Simulation summary

We ran optB88-vdW//rev-vdW-DF2 on the reaction MoCp2Cl2(g) + 1/2 Si2H6(g) → Mo(s) + 2 CpH(g) + SiCl2(g) + 1/2 H2(g) (remark: this method missed its lab check, putting depositions too far uphill) and found that its ΔE_elec of reaction is 1.01 eV, its ΔG_rxn (200 °C, each gas at 1 bar) is -0.62 eV, its ΔG_rxn (300 °C, each gas at 1 bar) is -0.95 eV and its ΔG_rxn (400 °C, each gas at 1 bar) is -1.28 eV.

When Al on Si's site next to O on N's site in beta-Si3N4 (P63/m) (on the N site with 3 Si neighbours at a mean 1.73 Å, net spin 1 μB at charge -1 and 0 μB at charge -2) is calculated with DFT-r2SCAN (remark: one charge is never the lowest (negative U); the pair isn't bound at some charges; from an extrapolated curve; such barriers missed their lab check, and real ones can be far lower), the hole capture barrier Eb (classical, CCD, initial charge state q = -2) is 1.54 eV.

We ran r2SCAN+rVV10 on layered hexagonal (held flat) AlN with P on 2.08% of the anion sites (fully relaxed Al48PN47 supercell) (remark: not checked against measurements) and found that its a lattice parameter is 3.304 Å and its unit-cell edge c is 4.177 Å.

We ran r2SCAN ΔSCF on r2SCAN+rVV10 geometries on a Si atom (in C4H12NSi; bonded to 2 H and N, and to O of the surface) of the adsorbed product of the step O-H* + SiH2(NEt2)2 → O-SiH2(NEt2)* + HNEt2 on hydroxylated (111) surface of bixbyite-type In2O3 with a bridging OH coverage of 3.4 nm⁻² (coverage = 0.56/nm2) (remark: not checked against measurements; the product may have lower forms) and found that its Si 2p3/2 core-level binding-energy shift relative to Si bonded to 2 H and 2 N in gaseous SiH2(NEt2)2 is -0.88 eV, its initial-state part of the Si 2p3/2 shift (relative to Si bonded to 2 H and 2 N in gaseous SiH2(NEt2)2) is 0.10 eV and its final-state (screening) part of the Si 2p3/2 shift (relative to Si bonded to 2 H and 2 N in gaseous SiH2(NEt2)2) is -0.98 eV.